Simulation summary

When La₂O₇Sn₂ pyrochlore is calculated with PBE0, the calculated largest gap near E_F is 5.204 eV and the calculated highest occupied to lowest unoccupied eigenvalue gap is 5.204 eV. When La2O7Sn2 (Fd-3m) is measured, the optical gap is 3.93 eV (cubic, hydrothermal powder, 13 nm crystallites, from absorption edge, UV-vis diffuse reflectance).
We ran MS0 on the (110) surface of PdAu4Ag4 (space group I4/mmm) (12.2 Å film) and found that its electron work function is 4.64 eV.
We ran r2SCAN+SOC on a Sn atom occupying an In lattice site in HfInPd (space group #157) (1 out of 9) and found that its DOS within ~0.4 eV of E_F is 0.447 states/eV per atom.
When AgPd₈Zn₂ (space group #12) is calculated with GGA-PBEsol, the E_f is -0.24 eV atom⁻¹.